Computed values

crystal & theory & height h of Mg above the top atoms of the bare surface [Å] & displacement Δr of Mg from its nominal lattice site [Å] & closest magnesium–rhodium contact distance [Å] & QTAIM charge of Mg [e] & maximum host-atom displacement [Å] \\
\hline
stepped Rh(211) with one Rh atom at a depth of 2.2 Å replaced by Mg & rev-vdW-DF2 & -2.24 & 0.01 & 2.62 & 1.52 & 0.04 \\